Computed values

[HSE] ScTaCo2Bi2 (Pmn2_1, orthorhombic), Hf substitutional on Sc, 1 in every 4 substituted: calculated largest energy gap near the Fermi level = 1.041 eV, calculated energy gap between occupied and unoccupied states = 0.000 eV
[mBEEF] Ge3STe2 (P1), As substituting for S (site 2 of 2), 1 in 8: calculated largest energy gap near the Fermi level = 0.364 eV, calculated energy gap between occupied and unoccupied states = 0.000 eV
[r²SCAN+D4] BeZn6S4Te3 (Cm, monoclinic): calculated largest energy gap near the Fermi level = 1.524 eV, calculated energy gap between occupied and unoccupied states = 1.524 eV
[HISS] melilite-type Be2Y2SiO7, neutral Be antisite on the Si site, 48 atoms/cell: calculated largest energy gap near the Fermi level = 6.059 eV, calculated energy gap between occupied and unoccupied states = 0.000 eV, net spin magnetic moment per cell = 2 Bohr magnetons, max. atomic spin moment ms = 0.357 Bohr magnetons